| formula | space group | theory | result |
|---|---|---|---|
| tetragonal CaCeO₂Te | #107 | r2SCAN shifted to the HSE06 gap | refractive index at 589 nm (E ⊥ c) 2.16; refractive index along the c axis at 589 nm 3.07 |
| cubic ZnMn₄Se₈ | #216 | r2SCAN meta-GGA | density of states at the Fermi level 0.34 per eV per atom |
| tetragonal Zr₆PdIn | #139 | r2SCAN meta-GGA | average QTAIM charge of Zr 0.38 e; average QTAIM charge of Pd -1.41 e; average QTAIM charge of In -0.88 e |
| Pb2HgO2BrCl | Cm | r2SCAN meta-GGA | hole mass 5° off the bc-plane normal 1.0 m0; hole effective mass m_h* at 5° from [001] 1.1 m0; b-axis hole effective mass 1.3 m0 |
| hexagonal Y₃HfSb₅ | #193 | r2SCAN+rVV10 | worst-axis resistivity scaling figure of merit ρ_0 × λ 50.7 ×10⁻¹⁶ Ω m² |
| orthorhombic V₆RuRh | #65 | r2SCAN meta-GGA | imaginary dielectric function ε_2 (interband only) at 0.5 eV 78; imaginary dielectric function ε_2 (interband only) at 0.75 eV 80; imaginary dielectric function ε_2 (interband only) at 1 eV 64; imaginary dielectric function ε_2 (interband only) at 1.25 eV 56; imaginary dielectric function ε_2 (interband only) at 1.5 eV 49; imaginary dielectric function ε_2 (interband only) at 2 eV 30 |
| monoclinic KThCl₅ | #15 | r2SCAN+rVV10 shifted to the HSE06 gap | direct optical absorption onset E_onset at 1 μm⁻¹ 5.89 eV; computed absorption onset relative to the band gap 0.00 eV; direct optical absorption onset E_onset at 10 μm⁻¹ 6.14 eV; direct optical absorption coefficient α at λ = 589 nm 0.00 per μm; maximum theoretical PV efficiency for a 0.5-micrometer-thick absorber (direct absorption only) 0.0 % |
| hexagonal Hf₂AsP | #194 | r2SCAN meta-GGA | average QTAIM charge of Hf 1.73 e; average QTAIM charge of As -1.52 e; average QTAIM charge of P -1.94 e |